Calculated properties

PET-OMat-S (machine-learned potential) run on TaNbO5 [C2/m], neutral Ta vacancy, 28-atom cell, from the pure elements finished: formation energy E_f = 16.78 eV
DFT-PBEsol run on wolframite-type MgWO4 [P2/c, no. 13] (remark: doubtful: it includes the strain energy of another functional's geometry) finished: ΔHf = -2.56 eV/atom; vs experiment: formation enthalpy -366.3 kcal/mol (298 K)
DFT-PBEsol run on ZrTiSi2O8 [P1] finished: mean Zr–neighbor distance (4 nearest neighbors) = 1.952 angstrom
PBEsol+D3(BJ) run on CdSnS2 (cadmium tin sulfide) [R3m, no. 160], 2D sheet, 3 layers (remark: doubtful) finished: E_vac − E_CBM = 5.80 eV
DFT-r2SCAN run on In3Ga3As5Sb [P3m1, no. 156] finished: a-axis length = 4.215 angstrom, unit cell dimension c = 20.81 angstrom
DFT (LDA) run on Ge3C [P3m1, no. 156], gallium substituting for germanium (GaGe) (next to 4 Ge), 1 in 27 finished: density of states within about 0.4 eV of the Fermi energy = 0.213 states/eV per atom
HSE03 run on NiO (nickel oxide) [R-3m, no. 166], phosphorus substituting for oxygen (PO), 1 in 14 finished: theoretical HOMO-LUMO gap = 0.000 eV
MACE-MPA-0 (machine-learned potential) run on LaCu2InO4 [P-1], Sn substituting for In, 1 in 4 finished: substitution energy E_sub = 0.06 eV